DFT results

| Crystal | Symmetry | System | Theory | Remark | Result |
|---|---|---|---|---|---|
| BaGa2SiIn | Fmm2 | - | r2SCAN | doubtful: it includes the strain energy of another functional's geometry | E_mix (ref. BaGa3In and BaSi3In, both I4mm) -19.11 meV per atom |
| LaLi2InO4 | P-3m1 | - | r²SCAN+D3(BJ)-ATM | - | volume 15.6 Å3/atom |
| TlGeI3 | R-3 | fixed TlSnI3 cell | HSE06 | without LO-TO splitting | highest-frequency Γ mode without LO–TO splitting 176 cm^-1 |
| FrCdI3 | Pm-3m | - | PET-MAD-S 1.6 (machine-learned potential) | - | formation energy per atom -1.29 eV atom⁻¹ |